Q: What does r²SCAN give for BiMnIn2S6 in P-1?
A: The Vzz(Bi) is 11.4 ×10²¹ V/m², the EFG asymmetry parameter η at the Bi site is 0.46, the magnitude of the Bi quadrupole coupling constant is 117 MHz, the highest nuclear quadrupole resonance frequency of bismuth is 19.1 MHz, the Vzz(Mn) is -1.21 ×10²¹ V/m² and the EFG asymmetry parameter η at the Mn site is 0.43.

Q: What does r²SCAN give for Ba₂In₄GaAl₃ in P4̄m2, #115?
A: The Ba 5p orbital occupancy per atom is 5.9, the band center ε_5p − EF of occupied Ba states is -14.00 eV, the In 5s orbital occupancy per atom is 1.1, the band center ε_5s − EF of occupied In states is -5.92 eV, the In 5p orbital occupancy per atom is 2.3 and the band center ε_5p − EF of occupied In states is -2.95 eV.